First-principles data

hybrid DFT (HSE06) predicts that the Au–Cr complex (Au_{Si}–Cr_{i}) in diamond cubic Si (Fd-3m, No. 227) (charge 0, spin 3/2, about C3v symmetry, nucleus: Au with 4 Si at 2.32 to 2.50 Å and 1 Cr at 2.61 Å, part of the defect, 2.61 Å from the atom with the most spin) (remark: transition-metal guests' couplings missed their lab check; may be spin-contaminated; sensitive to the k-mesh; the orbital term is left out, and may be large) has an A(¹⁹⁷Au) principal value (smallest in magnitude) of 17.0 MHz, an A(¹⁹⁷Au) principal value (second largest in magnitude) of 17.0 MHz, a ¹⁹⁷Au principal hyperfine coupling constant of largest magnitude of 28.2 MHz and a core-polarisation part of the ¹⁹⁷Au Fermi-contact coupling of 1.03 MHz.